Compound; Method; Energy of the spin-zero state above the triplet [eV]
VV⁰ in 3C-SiC with side C at (+2, +2, +2)% strain; r²SCAN with broken-symmetry determinants; 0.084
NV⁻ in diamond with cap Si+Si; r²SCAN with broken-symmetry determinants; 0.15
OV⁰ defect in cubic SiC at a strain of (+0.5, +0.5, 0)%; r²SCAN with broken-symmetry determinants; 0.19